First-principles data

When CdS₄Yb₂ (space group No. 227) is calculated with BLYP, the spin moment of Yb is 0.47 μB. We ran LDA on LiO₈W₂Yb (space group No. 13) and found that its spin moment of Yb is 0.82 μB. We ran r2SCANh on NaP₂S₆Yb (space group No. 2) and found that its spin moment of Yb is 0.89 μB. We ran revPBE+D3 on Sr2YbNbO6 (space group P21/c) and found that its spin moment of Yb is 0.84 μB. We ran r2SCAN+D3 on NaCl-type PYb and found that its spin moment of Yb is 0.53 μB. When it is measured, the ordered moment is 0.79 μB (for Yb). We ran r2SCAN+rVV10 on KO₈W₂Yb (space group No. 15) and found that its spin moment of Yb is 0.96 μB. We ran HSE06+D3 on Fe₂O₄Yb (space group No. 166) (remark: D3 may have made this false) and found that its spin moment of Yb is 0.98 μB, its spin moment of Fe is 3.87 μB and its spin moment of O is 0.20 μB. We ran HSE06+D3 on zircon-type O₄PYb and found that its spin moment of Yb is 0.99 μB.